First-principles data

crystal; symmetry; system; functional; work of adhesion to Ni(111) by r2SCAN [J/m²]
GaAl5O9; P-3; partner: Ni(111); r2SCAN; 1.26